When C substituting for N in Sc2AlN (space group No. 194) (with 25% carbon) is calculated with WC, the N(E) within ~0.4 eV of EF is 0.597 states/eV per atom.

We ran SOGGA on CaZn3Al (space group I4mm) and found that its N(E) within ~0.4 eV of EF is 0.421 states/eV per atom.

When a neutral vacancy on the Ta sublattice in HfTa2SnSe8 (space group No. 10) (simulation box of 36 atoms) is calculated with r²SCAN+D3(BJ), the N(E) within ~0.4 eV of EF is 0.189 states/eV per atom.

We ran HSE03 on Ru substituting for Rh in Rh2Cu2Zn3 (space group R-3m) (12.5% Ru) and found that its N(E) within ~0.4 eV of EF is 0.403 states/eV per atom.

We ran r2SCAN on Zr3TaW8 (space group No. 156) and found that its N(E) within ~0.4 eV of EF is 0.493 states/eV per atom and its energy relative to the composition-weighted average of TaW2 and ZrW2 in their P63/mmc forms is -7.937 meV atom⁻¹.

We ran OFR2 on Mo6PtAl (space group No. 115) and found that its N(E) within ~0.4 eV of EF is 0.765 states/eV per atom.

When a neutral vacancy on the In sublattice (site 4 of 6) in In3N2As (space group No. 8) (simulation box of 36 atoms) is calculated with r2SCAN, the N(E) within ~0.4 eV of EF is 0.246 states/eV per atom.

When Y3Au2Al3 (space group No. 189) is calculated with PBEsol+SOC, the N(E) within ~0.4 eV of EF is 0.618 states/eV per atom.

We ran r²SCAN+rVV10 on Zn substituting for Al in YGaAl2 (space group No. 123) (sublattice concentration 1/16) and found that its N(E) within ~0.4 eV of EF is 0.308 states/eV per atom.

We ran TM on Ru4IrNiAl4 (space group P4mm) and found that its N(E) within ~0.4 eV of EF is 0.824 states/eV per atom.

We ran HSE06 on a neutral Ni-on-Ti antisite (15-fold site) in Ti10NiSnSb4 (space group No. 5) (simulation box of 32 atoms) and found that its N(E) within ~0.4 eV of EF is 0.609 states/eV per atom.

We ran r²SCAN+D3(BJ)-ATM on LaPd4Ag2 (space group No. 139) and found that its N(E) within ~0.4 eV of EF is 0.365 states/eV per atom.